{"formula": "Al on Si's site near the interface of SiO2 on Si0.75Ge0.25(001) strained to Si", "case": "within a-SiO2, 1.3 Å beyond interface 1, first shell of 4 O", "xc": "HISS", "remark": "one site in one model; shallow levels aren't counted", "charge state stable throughout the band gap of Si0.75Ge0.25 [e]": -1}
{"formula": "Sb on Si's site near the interface of pseudomorphic Si0.75Ge0.25 on Si(001)", "case": "2.0 Å deep on the Si side of interface 1, 4 Si bonds at the site", "xc": "HISS", "remark": "one site in one model; shallow levels aren't counted", "charge state stable throughout the band gap of Si0.75Ge0.25 [e]": 1}